Pb2NaIO6 [P21/c, #14] / DFT-HSE06 / calculated band gap Eg 4.3 eV
Hf2Se3 [Cc] / DFT-r2SCAN / calculated band gap Eg 0.0 eV
MgSb2Se4 [Cmc21, #36] / DFT-HSE06 / calculated band gap Eg 1.6 eV
In2Sn5Bi2 [C2/m] / DFT-HSE06 / calculated band gap Eg 0.0 eV
Ir4Ge5 [P-4c2, #116] / DFT-HSE06 / calculated band gap Eg 0.4 eV
SnZnBa [P-6m2, #187] / DFT-HSE06 / calculated band gap Eg 0.0 eV
GaNi2As [P21/c, #14] / DFT-HSE06 / calculated band gap Eg 0.0 eV
KHgC2N2I [Cmcm, #63] / DFT-HSE06 / calculated band gap Eg 3.5 eV